DFT results

crystal	symmetry	case	method	result	experiment
MgCd₃STe₃	R3m	-	DFT-LDA	enthalpy of formation -0.49 eV/atom	-
LaAsO4	I41/a	-	DFT (PBEsol)	enthalpy of formation -2.46 eV/atom	LaAsO4 (P21/c): formation enthalpy = -1556.9 kJ/mol, or -2.6894 eV/atom (298 K)
Mo₂RuAl₃	P6₃/mmc	at the lattice parameters of Nb₂RuAl₃	DFT (PBEsol)	phonon-limited basal-plane resistivity at room temperature 89.30 uOhm cm; phonon-limited electrical resistivity ρ_c at room temperature 67.35 uOhm cm; dimensionless electron–phonon coupling λ_el-ph 0.755; electron MFP at room temperature 2.204 nm	-
Sc₂InN₃	P3̄m1	under an applied pressure of 2 GPa	HSE06 hybrid DFT	average volume per atom 11.6 Å^3/atom	-